Simulation summary

We ran r2SCANh on Cu16Hg7Ge9S32 (#8) (spin polarization neglected) and found that its average volume per atom is 19.9 Å3/atom.
When TmBiO3 (#161) is calculated with r²SCAN, the average volume per atom is 15.3 Å3/atom.
When Ti5B6 (#65) is calculated with r²SCAN, the average volume per atom is 10.0 Å3/atom.
We ran r2SCAN+rVV10 on Bi24VSb7Te48 (#1) and found that its average volume per atom is 35.5 Å3/atom.
When ScNiIn (#189) is calculated with r²SCAN, the average volume per atom is 17.6 Å3/atom.
When Y3ZrO6 (#11) is calculated with r²SCAN, the average volume per atom is 13.2 Å3/atom.
We ran PBEsol on ScPdGa (Pnma) and found that its average volume per atom is 16.9 Å3/atom.
When Y4Bi8Ta3PO28 (#10) is calculated with r2SCANh, the average volume per atom is 13.6 Å3/atom.
When TlCuZrTe3 (Cmcm) is calculated with r²SCAN, the average volume per atom is 28.9 Å3/atom.
We ran r²SCAN on Y2MgNi2 (#65) and found that its average volume per atom is 20.9 Å3/atom.
We ran r²SCAN on CeFeSi (P4/nmm) and found that its average volume per atom is 18.9 Å3/atom.
When AuInSe2 (#121) is calculated with r²SCAN, the average volume per atom is 28.9 Å3/atom.
We ran r²SCAN on ScRuAl (#129) and found that its average volume per atom is 16.8 Å3/atom.
When Zr6FeBi2 (P-62m) is calculated with r²SCAN, the average volume per atom is 22.3 Å3/atom.
We ran r²SCAN on Tm7Ta8MnC16 (#2) and found that its average volume per atom is 12.5 Å3/atom.
We ran r²SCAN on Hf4InC3 (#194) and found that its average volume per atom is 15.1 Å3/atom.